Simulation summary

Task: estimate the DD-PBE0 on HSE06 geometries result for Si on Ga's site next to a vacancy of Ga in zinc-blende GaP (F-43m) (charge 0, spin 1, about Cs symmetry, nucleus: P with 3 Ga at 2.33 to 2.35 Å, 3.59 Å from the atom with the most spin) (remark: the isotropic part lacks core polarization).
Answer: isotropic component of the phosphorus-31 hyperfine tensor 162 MHz and axial hyperfine parameter b of phosphorus-31 (with A∥ = a + 2b) 24.0 MHz